{"compound": "In-Ga-Zn oxide (amorphous, 2:3:1 metal atomic ratio)", "system": "O atom (bonded to 2 In and 1 Ga; 2.47 Å from the defect) at interstitial H (charge -1; as H on metal; nearest metals Zn at 1.7 Å, Ga at 2.0 Å, In at 2.2 Å, In at 2.3 Å and Zn at 2.9 Å)", "method": "r2SCAN", "remark": "not checked against measurements; a learned potential made the glass; usually not the lowest form at this charge; without the cell's charged background, about 0.2 eV higher per unit of positive charge; with the core hole its sign may differ", "initial-state O 1s binding-energy shift (relative to its element's mean in the defect-free film) [eV]": -0.57, "initial-state O 1s binding-energy shift (relative to the same atom without the defect) [eV]": -0.11}
{"compound": "In-Ga-O in the amorphous phase (In:Ga at. ratio 1:5)", "system": "O atom (bonded to 1 In and 2 Ga; 3.69 Å from the defect) at an O vacancy (charge +2; the missing O was bonded to 1 In and 2 Ga; nearest metals Ga at 2.1 Å, In at 2.3 Å, Ga at 3.1 Å, Ga at 3.5 Å and In at 3.6 Å)", "method": "r2SCAN", "remark": "not checked against measurements; a learned potential made the glass; without the cell's charged background, about 0.2 eV higher per unit of positive charge; with the core hole its sign may differ", "initial-state O 1s binding-energy shift (relative to its element's mean in the defect-free film) [eV]": -0.07, "initial-state O 1s binding-energy shift (relative to the same atom without the defect) [eV]": 0.19}
{"compound": "In-Ga-Zn oxide (amorphous, 10:1:1 metal atomic ratio)", "system": "O atom (bonded to 4 In; 3.51 Å from the defect) at an O vacancy with one H 2.3 Å away (charge -1; as H on metal; the missing O was bonded to 3 In; the metals nearest to the vacant site are In at 1.5 Å, In at 1.9 Å, In at 2.3 Å, In at 3.1 Å and In at 3.5 Å)", "method": "r2SCAN", "remark": "not checked against measurements; a learned potential made the glass; it may ionize in a larger cell; metals trap two of the electrons, and in HSE06 such forms are almost never as stable as charge +1; without the cell's charged background, about 0.2 eV higher per unit of positive charge; with the core hole its sign may differ", "initial-state O 1s binding-energy shift (relative to its element's mean in the defect-free film) [eV]": 0.06, "initial-state O 1s binding-energy shift (relative to the same atom without the defect) [eV]": 0.07}
{"compound": "Ga-Zn-O in the amorphous phase (Ga:Zn at. ratio 5:1)", "system": "O atom (bonded to 4 Ga; 3.14 Å from the defect) at an O vacancy (charge 0; the missing O was bonded to 3 Ga; nearest metals Ga at 1.5 Å, Ga at 1.7 Å, Ga at 2.9 Å, Ga at 3.0 Å and Zn at 3.5 Å)", "method": "r2SCAN", "remark": "not checked against measurements; a learned potential made the glass; with the core hole its sign may differ", "initial-state O 1s binding-energy shift (relative to its element's mean in the defect-free film) [eV]": 0.06, "initial-state O 1s binding-energy shift (relative to the same atom without the defect) [eV]": -0.22}